Calculated properties

| Crystal | Space group | Case | Theory | Remark | Result |
|---|---|---|---|---|---|
| Zr3La4O12 | P1 | Zr interstitial | HSE06 | - | transition level above valence band (+4/+3) 3.71 eV; transition level below conduction band (+4/+3) 1.76 eV; transition level above valence band (+3/+2) 4.04 eV; transition level below conduction band (+3/+2) 1.43 eV; transition level above valence band (+2/+1) 4.14 eV; transition level below conduction band (+2/+1) 1.33 eV |
| wurtzite GaSb | - | Pm dopant on a Ga site, growth conditions most conducive to defect formation | r2SCAN+rVV10 with HSE06 band edges | - | formation energy with Fermi level in mid gap 2.21 eV |
| MgO | Fm-3m | N-Ti pair (N_O–Ti_Mg) | HSE06 | - | transition level above valence band (+2/+1) 0.39 eV; transition level below conduction band (+2/+1) 6.16 eV; transition level above valence band (+1/0) 4.07 eV; transition level below conduction band (+1/0) 2.47 eV; transition level above valence band (0/-1) 6.12 eV; transition level below conduction band (0/-1) 0.42 eV |
| rock-salt ScP(1 1 0) | - | terminated by a half layer of ScP over ScP | r2SCAN | - | surface energy 1.3 J/m2 |
| TmP5 | P21/m | (10-1) surface, ending in 2 P over TmP2 | r2SCAN | - | outer atoms move out from slab middle (P) -0.47 Å |
| Ga5As3Se3 | Pmm2 | Mg dopant on a Ga site, Wyckoff site 2g, x = 0, y = 0.34, z = 0.01 | r2SCAN+rVV10 with HSE06 band edges | further charges may be stable | emission width at 300 K (electron capture at charge 0) 0.32 eV |
| CaZrAs2O8(1 1 2) | I-4m2 | terminated by 2 O over O, from the bulk band edges | r2SCAN | - | ionization energy 7.5 eV |
| monoclinic PrAl3B4O12(0 0 1) | - | terminated by O over O and B, from the bulk band edges | r2SCAN | 4f levels left out | electron affinity 1.8 eV |
| V2Bi4O11 | P-1 | - | r2SCAN with HSE06 band edges | - | n type limit below conduction band 0.91 eV |
| In5RhLa(1 0 1) | P4/mmm | terminated by In over In and RhIn and, on the other side, terminated by La over In | r2SCAN | - | mean surface energy 1.01 J/m²; mean tensile surface stress averaged over directions 1.3 N/m |
| GaScO3(1 1 0) | C2/c | terminated by O over Sc, from the bulk band edges | r2SCAN | - | electron affinity 2.9 eV |
| theta-Al2O3 | C2/m | (100) surface, ending in O over AlO | r2SCAN | - | empty surface states below conduction bottom 0.38 eV; tensile surface stress averaged over directions 3.0 N/m |
| Fe3MnB4(1 1 1) | Pmm2 | terminated by 2 B over MnFe | r2SCAN | - | work function 4.9 eV |
| BiCuPtS3 | P212121 | (100) surface, ending in Bi over Cu, 3 S, Bi, 2 Pt, Cu and 3 S | r2SCAN | - | empty surface states below conduction bottom 0.20 eV; tensile surface stress averaged over directions 0.2 N/m |
| NaP | P212121 | O on P's site, site 4a at 0.15 0.18 0.12 | r2SCAN with HSE06 band edges | - | unpaired electrons (charge +1) 0.00; unpaired electrons (charge 0) 1; unpaired electrons (charge -1) 0.00 |
| monoclinic HfO2 | - | Ba-N pair (Ba_Hf–N_O) | PBE0 | the host may rearrange around Ba_Hf–N_O(+3) | transition level above valence band (+3/+2) 1.63 eV |